DFT results

Task: estimate the r²SCAN+rVV10 result for an anti-aligned SnS2 bilayer with a lateral offset midway between those of AbC AcB and AbC BaC stacking (at +2% biaxial strain, sites lettered from the bottom, anions in capitals) (remark: not checked against measurements).
Answer: energy relative to AbC AcB stacking 18.70 meV per unit cell and interlayer spacing between the facing atomic planes 3.172 Å

Q: What does HSE06-D3(BJ) on r²SCAN+rVV10 geometries give for an anti-aligned ZrSe2 bilayer with a lateral offset midway between those of AbC AcB and AbC BaC stacking (at -4% biaxial strain, sites lettered from the bottom, anions in capitals) (remark: not checked against measurements; sensitive to the layer spacing, which this method didn't relax)?
A: The energy relative to AbC AcB stacking is 18.97 meV per unit cell.

Task: estimate the r²SCAN+rVV10 result for an antiparallel bilayer of PtS2 with its upper layer shifted 5/12 of the cell's long diagonal from AbC CbA stacking (sites lettered from the bottom, anions in capitals, AbC AcB is at 1/3) (remark: not checked against measurements).
Answer: energy relative to AbC AcB stacking 12.91 meV per unit cell, interlayer spacing between the facing atomic planes 2.997 Å and electrostatic potential step (vacuum above minus below) 61.6 mV

Task: estimate the DFT-LDA result for an anti-aligned PtSe2 bilayer with a lateral offset midway between those of AbC AcB and AbC BaC stacking (at -2% biaxial strain, sites lettered from the bottom, anions in capitals) (remark: not checked against measurements).
Answer: energy relative to AbC AcB stacking 33.43 meV per unit cell and interlayer spacing between the facing atomic planes 2.886 Å

Q: What does optB86b-vdW give for 2L HfSe2 (antiparallel, AbC CbA) (sites lettered from the bottom, anions in capitals) (remark: not checked against measurements; sensitive to the choice of valence shells)?
A: The energy relative to AbC AcB stacking is 68.30 meV per unit cell and the interlayer spacing between the facing atomic planes is 3.623 Å.